When trigonal PtTiS4 [P-3m1, no. 164] is calculated with PBE+D3(BJ), the density of electronic states g(E) within roughly 0.4 eV on either side of the Fermi level is 0.228 states/eV per atom. We ran PBE on the point defect Ti_Zr (q = 0) in monoclinic TiZr2HfSi8 [Cm, no. 8] (simulation box of 24 atoms) and found that its density of electronic states g(E) within roughly 0.4 eV on either side of the Fermi level is 0.282 states/eV per atom. When the point defect Ni_Rh (q = 0) in tetragonal Al10Ni3Rh2 [P4/mmm, no. 123] (simulation box of 30 atoms) is calculated with PBEsol, the density of electronic states g(E) within roughly 0.4 eV on either side of the Fermi level is 0.440 states/eV per atom. We ran revTPSS on the point defect V_Cu (q = 0) in C15b SnCu4Mg (simulation box of 24 atoms) and found that its density of electronic states g(E) within roughly 0.4 eV on either side of the Fermi level is 0.294 states/eV per atom. We ran LDA on orthorhombic W2NbTaO8 [Cmmm, no. 65] and found that its density of electronic states g(E) within roughly 0.4 eV on either side of the Fermi level is 0.365 states/eV per atom. We ran PBE on orthorhombic Cu3SSe2 [Cmcm, no. 63] and found that its density of electronic states g(E) within roughly 0.4 eV on either side of the Fermi level is 0.366 states/eV per atom. We ran PBE on the point defect Pt_i (q = 0) in cubic PtSrSi [P213, no. 198] (simulation box of 24 atoms) and found that its density of electronic states g(E) within roughly 0.4 eV on either side of the Fermi level is 0.295 states/eV per atom. When Ag2CuNiAu4Sn4 [C2/m] is calculated with LDA, the density of electronic states g(E) within roughly 0.4 eV on either side of the Fermi level is 0.415 states/eV per atom. When tetragonal Ir2Co2C [P4/mmm, no. 123] is calculated with PBE, the density of electronic states g(E) within roughly 0.4 eV on either side of the Fermi level is 1.296 states/eV per atom, the DOS spin polarization near EF is -32.53 % and the maximum spin magnetic moment on a single atom is 1.568 Bohr magnetons. When the point defect Zr_Ti (q = 0) in cubic ordered Zr0.25Ti0.75N [Pm-3m, no. 221] (simulation box of 32 atoms) is calculated with LAK, the density of electronic states g(E) within roughly 0.4 eV on either side of the Fermi level is 0.397 states/eV per atom. When rhombohedral TiPrO3 [R-3c, no. 167] is calculated with PBE, the density of electronic states g(E) within roughly 0.4 eV on either side of the Fermi level is 1.090 states/eV per atom, the DOS spin polarization near EF is 68.51 % and the maximum spin magnetic moment on a single atom is 2.181 Bohr magnetons. As measured, TiPrO3 (phase not stated) has an ordered moment of 1.35 μB (for Pr, 7 K, neutron diffraction). We ran WC on the point defect Ru_Pt (q = 0) in orthorhombic PtRu3 [Imm2, no. 44] (simulation box of 36 atoms) and found that its density of electronic states g(E) within roughly 0.4 eV on either side of the Fermi level is 1.075 states/eV per atom. We ran PBEsol on BaSrNb2O6 [Fm-3m] and found that its density of electronic states g(E) within roughly 0.4 eV on either side of the Fermi level is 0.239 states/eV per atom and its excess enthalpy over a mechanical mixture of Pm-3m SrNbO3 and Pm-3m BaNbO3 is 3.860 meV/atom. When the point defect Si_Co (q = 0) in orthorhombic NiCoSi2 [Pmn21, no. 31] (-1.5% biaxial strain in the (100) plane of the ordered structure, 32-atom supercell) is calculated with PBEsol, the density of electronic states g(E) within roughly 0.4 eV on either side of the Fermi level is 0.314 states/eV per atom. When rhombohedral AlGaNAs [R3m, no. 160] is calculated with AM05, the density of electronic states g(E) within roughly 0.4 eV on either side of the Fermi level is 0.145 states/eV per atom. When the point defect Ge_As (site 1 of 4) in monoclinic Mo3NbAs4 [Pm, no. 6] ((001) biaxial strain ε∥ = -1% (ordered-cell indexing), 1 of 16 sublattice sites) is calculated with PBEsol, the density of electronic states g(E) within roughly 0.4 eV on either side of the Fermi level is 0.569 states/eV per atom. We ran AM05 on a neutral Ca vacancy in CaCuO2 [P4/mmm] (32-atom cell) and found that its density of electronic states g(E) within roughly 0.4 eV on either side of the Fermi level is 0.393 states/eV per atom. We ran TPSS on the point defect Ni_Co in cubic CoFe7 [Im-3m, no. 229] (1 out of 4) and found that its density of electronic states g(E) within roughly 0.4 eV on either side of the Fermi level is 0.797 states/eV per atom, its DOS spin polarization near EF is 11.58 %, its total magnetization of the cell is 71.68 Bohr magnetons and its maximum spin magnetic moment on a single atom is 2.413 Bohr magnetons. We ran PBEsol on a 2D slab of NbCrSeS3 and found that its density of electronic states g(E) within roughly 0.4 eV on either side of the Fermi level is 0.487 states/eV per atom, its DOS spin polarization near EF is 19.13 % and its maximum spin magnetic moment on a single atom is 2.137 Bohr magnetons. We ran r2SCAN+rVV10 on hexagonal ZrSeTe [P-6m2, no. 187] and found that its density of electronic states g(E) within roughly 0.4 eV on either side of the Fermi level is 0.388 states/eV per atom. We ran PBE+D3(BJ) on the point defect As_S (next to 2 Nb and 1 W) in orthorhombic NbW2VS8 [Pmm2, no. 25] (dopant: As, 12.5%) (remark: doubtful: the average over energy may be far from the value at the Fermi level itself, and can even change the other way) and found that its density of electronic states g(E) within roughly 0.4 eV on either side of the Fermi level is 0.491 states/eV per atom. We ran LDA on the point defect W_Mo in orthorhombic MoTi2Si6 [C222, no. 21] (1 out of 4) and found that its density of electronic states g(E) within roughly 0.4 eV on either side of the Fermi level is 0.315 states/eV per atom. When monoclinic Ga4Al4SrBa [C2/m, no. 12] is calculated with r²SCAN, the density of electronic states g(E) within roughly 0.4 eV on either side of the Fermi level is 0.273 states/eV per atom. We ran SCAN on orthorhombic TiHfSiGe [Pmmm, no. 47] and found that its density of electronic states g(E) within roughly 0.4 eV on either side of the Fermi level is 0.507 states/eV per atom.